{"formula": "Cs₂PdS₂", "sg": "#36", "case": "(100) in-plane biaxial strain of -2.4%", "xc": "r2SCAN", "energy difference ΔE with respect to the unstrained lattice [meV/atom]": 8.285, "average in-plane normal stress (+ tensile, − compressive) [GPa]": -1.817}
{"formula": "ordered RuGe₀.₅Si₀.₅", "sg": "#4", "xc": "LAK", "remark": "doubtful: the gap is so narrow that the bands may be inverted", "effective mass of electrons [mₑ]": 1.32}
{"formula": "MnCo2Al", "sg": "P4/mmm", "xc": "PBEsol", "calculated band gap [eV]": 0.00}
{"formula": "Bi₂WO₆", "sg": "#41", "xc": "mBJ", "calculated minimum direct band gap [eV]": 2.648}
{"formula": "CuAlS₂", "sg": "#166", "xc": "PET-OMat-S (machine-learned potential)", "ΔHf [eV per atom]": -0.72}
{"formula": "MgV₂O₂F₈", "sg": "#12", "case": "(001) in-plane biaxial strain of -1%", "xc": "r2SCAN+D3(BJ)", "V/N [A^3/atom]": 13.6}
{"formula": "Ag₂UF₆", "sg": "#189", "xc": "r2SCAN", "V/N [A^3/atom]": 13.8}
{"formula": "ordered Mo₀.₇₅W₀.₂₅O₃", "sg": "#8", "xc": "HSE06", "calculated minimum direct band gap [eV]": 2.979}